First-principles data

formula  space group  method  result
Rh5NbTi2  Pbam, No. 55  r2SCAN  average Ti Bader charge 1.53 e; average Nb Bader charge 1.40 e; average Rh Bader charge -0.89 e
SnHg3H4  P-1, No. 2  r2SCAN  average Hg Bader charge -0.08 e; average Sn Bader charge 0.30 e; average H Bader charge -0.01 e